Calculated properties

cubic BaPt2 [Fd-3m, no. 227], element: H by r2SCAN meta-GGA => average H binding energy at interstitial sites 0.09 eV/atom, volumetric swelling on hydrogen uptake 56.6 %, incorporated H content x (atoms/f.u.) 6, decomposition energy after filling with hydrogen (negative if stable) 141 meV per atom, ΔV per inserted H atom 6.0 Å³
tetragonal Sm2Pt2Hg [P4/mbm, no. 127], element: H by r2SCAN meta-GGA (remark: 4f levels left out) => average H binding energy at interstitial sites 0.12 eV/atom, volumetric swelling on hydrogen uptake 1.5 %, incorporated H content x (atoms/f.u.) 0.5, decomposition energy after filling with hydrogen (negative if stable) 18 meV per atom, ΔV per inserted H atom 3.4 Å³
orthorhombic dicalcium silicide, element: H by r2SCAN meta-GGA => average H binding energy at interstitial sites 0.33 eV/atom, volumetric swelling on hydrogen uptake 9.0 %, incorporated H content x (atoms/f.u.) 2, decomposition energy after filling with hydrogen (negative if stable) 188 meV per atom, abs(ΔV)/number of H atoms inserted 3.7 Å³
orthorhombic Sr2Pt2In [Immm, no. 71], element: H by r2SCAN meta-GGA => average H binding energy at interstitial sites 0.48 eV/atom, volumetric swelling on hydrogen uptake 14.7 %, decomposition energy after filling with hydrogen (negative if stable) 23 meV per atom, ΔV per inserted H atom 4.6 Å³, average binding energy per inserted H atom 0.48 eV
orthorhombic MnNi4Pt [Amm2, no. 38], element: H by r2SCAN meta-GGA => average H binding energy at interstitial sites -0.06 eV/atom, volumetric swelling on hydrogen uptake 2.8 %, incorporated H content x (atoms/f.u.) 1, decomposition energy after filling with hydrogen (negative if stable) 53 meV per atom, abs(ΔV)/number of H atoms inserted 2.0 Å³
Mn2RhO6 [C2/m], element: H by r2SCAN+U => average H binding energy at interstitial sites 1.20 eV/atom, volumetric swelling on hydrogen uptake 3.1 %, incorporated H content x (atoms/f.u.) 1, decomposition energy after filling with hydrogen (negative if stable) 36 meV per atom, average binding energy per inserted H atom 1.20 eV
NpNi4Zn [F-43m], element: H by r2SCAN meta-GGA => average H binding energy at interstitial sites 0.04 eV/atom, volumetric swelling on hydrogen uptake 9.7 %, incorporated H content x (atoms/f.u.) 2, decomposition energy after filling with hydrogen (negative if stable) 110 meV per atom, ΔV per inserted H atom 3.9 Å³
CsCl-type LaIn [Pm-3m], element: H by r2SCAN meta-GGA => average H binding energy at interstitial sites 0.40 eV/atom, volumetric swelling on hydrogen uptake 17.0 %, decomposition energy after filling with hydrogen (negative if stable) 134 meV per atom
HfIr [Cmcm], element: H by r2SCAN meta-GGA => average H binding energy at interstitial sites 0.18 eV/atom, volumetric swelling on hydrogen uptake 17.9 %, incorporated H content x (atoms/f.u.) 2, decomposition energy after filling with hydrogen (negative if stable) -39 meV per atom, abs(ΔV)/number of H atoms inserted 3.2 Å³
CsCl-type PrZn, element: H by r2SCAN meta-GGA (remark: 4f levels left out) => average H binding energy at interstitial sites 0.54 eV/atom, volumetric swelling on hydrogen uptake 13.7 %, incorporated H content x (atoms/f.u.) 3, decomposition energy after filling with hydrogen (negative if stable) 80 meV per atom
monoclinic Ca2Pt2Al [C2/c, no. 15], element: H by r2SCAN meta-GGA => average H binding energy at interstitial sites 0.13 eV/atom, volumetric swelling on hydrogen uptake 0.1 %, incorporated H content x (atoms/f.u.) 1, decomposition energy after filling with hydrogen (negative if stable) 58 meV per atom, ΔV per inserted H atom 0.1 Å³
rhombohedral Er2Rh3Ge [R-3m, no. 166], element: H by r2SCAN meta-GGA (remark: 4f levels left out) => average H binding energy at interstitial sites 0.19 eV/atom, volumetric swelling on hydrogen uptake 7.1 %, incorporated H content x (atoms/f.u.) 2, decomposition energy after filling with hydrogen (negative if stable) 77 meV per atom, ΔV per inserted H atom 3.7 Å³
cubic PuMgNi4 [F-43m, no. 216], element: H by r2SCAN meta-GGA => average H binding energy at interstitial sites 0.20 eV/atom, volumetric swelling on hydrogen uptake 26.4 %, incorporated H content x (atoms/f.u.) 6, decomposition energy after filling with hydrogen (negative if stable) 65 meV per atom, ΔV per inserted H atom 3.7 Å³
cubic LuRu [Pm-3m, no. 221] by r2SCAN meta-GGA => average H binding energy at interstitial sites 0.47 eV/atom, volumetric swelling on hydrogen uptake 27.5 %, decomposition energy after filling with hydrogen (negative if stable) 89 meV per atom, average binding energy per inserted H atom 0.47 eV, ΔV per inserted H atom 3.3 Å³